Task: estimate the DFT-r2SCAN result for a neutral In vacancy (site 4 of 4) in In4Ga2P3Sb3 in P1 (36-atom cell).
Answer: density of states within about 0.4 eV of the Fermi level 0.223 states/eV per atom

Task: estimate the TM result for a S_At center (site 3 of 3) in TaAt4 in C2/m (on 1 of 24 sublattice sites) (remark: doubtful: it includes the strain energy of another functional's geometry).
Answer: substitution energy 0.01 eV

Task: estimate the DFT-PBEsol result for the Y3MnAl3Si2(10-10) surface in P-62m (17.7 Å thick layer) (remark: not the ground state).
Answer: surface energy 1.55 J/m²

Q: What does r2SCAN+rVV10 give for the TlHfSe2Cl(100) surface in P21/m (8.2 Å thick layer)?
A: The electron affinity is 3.76 eV.